Computed values

| crystal | symmetry | functional | remark | result |
|---|---|---|---|---|
| Y3AlVS7 | No. 173 | r²SCAN | - | Curie–Weiss temperature -297 K; minimum spin-wave velocity 0.79 km/s |
| VRh4CuGa2 | P4/mmm | r²SCAN | - | Curie–Weiss temperature 20 K |
| SrMn4P2 | Cmmm | r²SCAN | - | Curie–Weiss temperature -483 K |
| TiTaPt6 | P4/mmm | r²SCAN | - | Curie–Weiss temperature 79 K; minimum spin-wave velocity 22 km/s |
| TaVCo | No. 74 | r²SCAN | - | Curie–Weiss temperature 70 K |
| La3Co2Sn4 | No. 12 | r²SCAN | - | Curie–Weiss temperature -120 K |
| Na4EuSi2Se6 | No. 5 | r2SCAN+U | - | Curie–Weiss temperature 0.015 K |
| Ta2Mn3Ni | No. 166 | r²SCAN | - | Curie–Weiss temperature -129 K |
| La2NiPdO6 | No. 12 | r²SCAN | - | Curie–Weiss temperature -122 K; maximum magnon velocity 24 km/s; minimum spin-wave velocity 17 km/s |
| Cu2NiGeS4 | C2 | r²SCAN | - | Curie–Weiss temperature -31 K |
| ordered TiPtGa0.5Al0.5 | No. 187 | r²SCAN | - | Curie–Weiss temperature 16 K |
| V3CoNi4 | I4/mmm | r²SCAN | - | Curie–Weiss temperature 2.7 K |
| VWCoIr | Pmmm | r²SCAN | - | Curie–Weiss temperature -120 K |
| Ti2Mn3Ge | R-3m | r²SCAN | - | Curie–Weiss temperature -706 K |
| EuPdP | No. 194 | r2SCAN+U | - | Curie–Weiss temperature -7.7 K |
| Mo2CrSi | Ama2 | r²SCAN | - | Curie–Weiss temperature 103 K |
| Sc4CoPd2 | R-3m | r²SCAN | - | Curie–Weiss temperature -67 K |
| YHfSi | No. 129 | r²SCAN | - | Curie–Weiss temperature 10 K |
| K2CuMnCl5 | No. 36 | r2SCAN+U+rVV10 | - | Curie–Weiss temperature 0.55 K |
| HfVCu2Ge4 | P4mm | r²SCAN | - | Curie–Weiss temperature 1.9 K |
| Sc2V2Ge2N | No. 139 | r²SCAN | The state that began with all its spins parallel has moments of quite other sizes, and lies 106 meV per spin above this order in r2SCAN, which is far more than in the model. So its spins don't follow the model, and none of these values can be relied on | Curie–Weiss temperature -91 K |
| Y11Co4Al9 | No. 65 | r²SCAN | - | Curie–Weiss temperature 344 K |
| V3AuN | Pm-3m | r²SCAN | - | Curie–Weiss temperature -265 K |
| Sr2HfNbO6 | No. 123 | r²SCAN | - | Curie–Weiss temperature 122 K |